First-principles data

With LDA, we obtain for a neutral carbon-on-germanium antisite defect (C_Ge) (1-fold site) in ordered Ge0.75Si0.25C in Pm, No. 6 (cell size N_atoms = 32) an electronic density of states near the Fermi level (within about 0.4 eV) of 0.233 states/eV per atom. With r²SCAN, we obtain for Sr8Pt4Cu12PbAs15 in I-4m2, No. 119 an electronic density of states near the Fermi level (within about 0.4 eV) of 0.365 states/eV per atom. Calculations on a neutral calcium-on-ruthenium antisite defect (Ca_Ru) in calcium ruthenium carbide CaRu2C2 in I4/mmm, No. 139 (cell size N_atoms = 25) with GGA-PBEsol yield an electronic density of states near the Fermi level (within about 0.4 eV) of 0.397 states/eV per atom. With vdW-DF-C09, we obtain for Sc6IrAg5 in Immm an electronic density of states near the Fermi level (within about 0.4 eV) of 0.835 states/eV per atom. Calculations on As substituting for Sb (4-fold site) in Sr2PdCu4Sb3 in C222 (1 in 9) with r²SCAN+SOC yield an electronic density of states near the Fermi level (within about 0.4 eV) of 0.281 states/eV per atom. Calculations on a neutral hafnium-on-niobium antisite defect (Hf_Nb) in hafnium niobium iridium oxide HfNb2IrO8 in Cmmm, No. 65 (cell size N_atoms = 24) with OFR2 yield an electronic density of states near the Fermi level (within about 0.4 eV) of 0.100 states/eV per atom. With GGA-PBEsol, we obtain for ordered CuSnAs0.5PSb0.5 in C2, No. 5 an electronic density of states near the Fermi level (within about 0.4 eV) of 0.401 states/eV per atom and a ΔH_mix relative to Cu2Sn2P3Sb (C2) and Cu2Sn2As3Sb (C2) of -1.270 meV atom⁻¹. Calculations on a neutral nickel-on-zinc antisite defect (Ni_Zn) (next to 1 Ni, 2 Y and 9 Zn) in intermetallic YNiZn11 in P-1, No. 2 (cell size N_atoms = 26) with HSE yield an electronic density of states near the Fermi level (within about 0.4 eV) of 0.332 states/eV per atom.